Simulation summary

Pb6Sn2TeS3Se4 (Cm); DFT (PBEsol); volume per atom 27 Å3/atom
Mg3Hf2TiN6 (C2/m); MACE-MPA-0 (machine-learned potential); volume per atom 11 Å3/atom
MnV2S6 (C2/m); rVV10; volume per atom 18 Å3/atom
Hf6PdSb (Pm-3); r2SCAN-L; volume per atom 21 Å3/atom
Nb8InHgAl2C4 (Imm2); DFT (r2SCAN); volume per atom 15 Å3/atom
Fe2PtNi5 (Pbam); MACE-MPA-0 (machine-learned potential); volume per atom 12 Å3/atom
Zr3Pt3AlGa2 (Amm2); DFT (PBEsol); volume per atom 17 Å3/atom
W6CoRh5 (P1); DFT (r2SCAN); volume per atom 14 Å3/atom
YAgS2 (C2/m); PET-OMAD-S+D3(BJ) (machine-learned potential); volume per atom 21 Å3/atom
ScPd4Au3 (I4/mmm); DFT (PBEsol); volume per atom 16 Å3/atom
KUF6 (R-3); PET-OMat-S (machine-learned potential); volume per atom 18 Å3/atom
ZrMoSi (Pnma); MACE-MPA-0 (machine-learned potential); volume per atom 17 Å3/atom